Simulation summary

1. MoSSe (space group P-6m2), Sb incorporated on the Se sublattice (SbSe) (site 2 of 2), 1 out of 12: PET-MAD-S 1.6+D3(BJ) (machine-learned potential) substitution energy E_sub 1.49 eV
2. ordered MoS1.25Se0.75 (space group P3m1), W incorporated on the Mo sublattice (WMo) (site 1 of 4), 1 out of 12: PBE+D3(BJ) cell length a 3.196 Å, c 24.65 Å, average nearest-neighbor distance at the 6-coordinate dopant site 2.463 Å, lattice volume change on a per-atom basis 0.070 %
3. ordered GaP0.8Sb0.1As0.1 (space group Pm): RPBE CBM effective mass 0.11 m_e
4. tetragonal rutile tin(IV) oxide, neutral O vacancy defect (VO), in the oxygen-rich limit, using a cell of 24 atoms: PBEsol+D3(BJ) (remark: doubtful: it includes the strain energy of another functional's geometry) E_form 3.97 eV
5. AgInTe2 (space group R-3m), Hg substituting for In, 1 in 7: MACE-MPA-0 (machine-learned potential) substitution energy E_sub 0.67 eV
6. (010)-oriented Co2WHfSi2 surface (space group Pmc2_1), thickness t = 21.2 Å: PET-OMat-S (machine-learned potential) E_surf 2.51 J/m^2
7. HfSiC2 (space group P3m1), (11-20) surface, 10.1 Å film: HSE06@PBE calculated minimum direct band gap 2.043 eV
8. VTi2HfO8 (space group Cmmm), neutral O vacancy defect (Va(O)) (next to 1 Hf and 2 Ti), 24-atom cell, μi = μi(pure element): DFT-LDA E_form 5.16 eV
9. (001)-oriented rutile vanadium(IV) oxide surface, thickness t = 4.2 Å: PET-OMat-S (machine-learned potential) E_surf 1.67 J/m^2
10. (001)-oriented MnKS2 surface (space group C2/c), thickness t = 7.3 Å: PET-OMat-S (machine-learned potential) E_surf 0.52 J/m^2
11. (10-10)-oriented ordered Hf0.5Ti0.5C surface (space group R-3m), thickness t = 5.5 Å: r²SCAN (remark: doubtful: it includes the strain energy of another functional's geometry) E_surf 4.13 J/m^2
12. (100)-oriented ordered MoAs0.5P0.5 surface (space group Pmn2_1), thickness t = 9.9 Å: GGA-PBE work function φ 4.37 eV